Calculated properties

compound, space group, functional, result, measured
orthorhombic AlCu, P212121, r2SCAN, ΔEf -0.14 eV atom⁻¹, AlCu (C2/m): formation enthalpy = -9.8 kcal/mol (298 K)
orthorhombic indium(III) selenide (In2Se3), Imm2, r²SCAN+rVV10, "hole effective mass along a 0.37 m0; hole mass parallel to the c-axis 1.8 m0; m*h,b 8.2 m0", -
orthorhombic Ba3Mg4Pd4, Immm, r2SCAN, ε2 at 0.5 eV excluding the intraband (Drude) term 47; ε2 at 0.75 eV excluding the intraband (Drude) term 40; ε2 at 1 eV excluding the intraband (Drude) term 28; ε2 at 1.25 eV excluding the intraband (Drude) term 23; ε2 at 1.5 eV excluding the intraband (Drude) term 20; ε2 at 2 eV excluding the intraband (Drude) term 12, -
RbKAuAs, Ama2, r²SCAN+rVV10, density of states effective mass for electrons 0.46 m0; effective density of states for electrons at T = 300 K 7.8e+18 cm^-3; energy offset of the second conduction band from the first 0.43 eV; hole effective mass mp* 2.6 m0; hole DOS effective mass 3.1 m0; hole effective density of states (Nv) at 300 K 1.4e+20 cm^-3, -
Mg14CrVO16, P4/mmm, HSE06, magnitude of the largest Cr magnetic moment within atomic spheres 3.18 μ_B; magnitude of the largest V magnetic moment within atomic spheres 2.18 μ_B, -
Ti3MoAu, Cmcm, r2SCAN, 3d orbital population per Ti atom (occupied states) 2.9; band center ε_3d − EF of occupied Ti states -1.43 eV; 4d orbital population per Mo atom (occupied states) 5.7; band center ε_4d − EF of occupied Mo states -1.65 eV; 5d orbital population per Au atom (occupied states) 9.4; band center ε_5d − EF of occupied Au states -5.88 eV, -
Rh3PdGa2, Pmc21, r2SCAN, Drude plasma frequency 2.56 eV; rms electron group velocity at EF 2.36 ×10⁵ m/s; resistivity–mean free path product (ρλ) 19.5 ×10⁻¹⁶ Ω m²; min. plasma freq. 2.14 eV; largest principal plasma frequency 2.87 eV; resistivity–mean free path product along the best axis 15.2 ×10⁻¹⁶ Ω m², -
monoclinic MoNaO6V, Cm, r2SCAN, shortest V–O distance 1.62 angstrom; shortest Mo–O distance 1.71 angstrom; shortest Na–O distance 2.32 angstrom, -
Ta5VW2, I4/mmm, r2SCAN, incompressibility 212 GPa, -
monoclinic Na2Sn3Te6, C2/m, r²SCAN+rVV10, calculated band gap 0.00 eV, -
tetragonal As3AuLa2Pd4, P-4m2, r2SCAN, average volume per atom 20.0 Å3/atom, -
SrRhPdGa2, P4/nmm, r2SCAN, electric field gradient Vzz at Sr 0.74 ×10²¹ V/m²; ηQ(Sr) 0.00; unsigned quadrupole coupling constant (QCC) of Sr 5.43 MHz; highest Sr NQR frequency 0.906 MHz; electric field gradient Vzz at Rh -3.46 ×10²¹ V/m²; ηQ(Rh) 0.00, -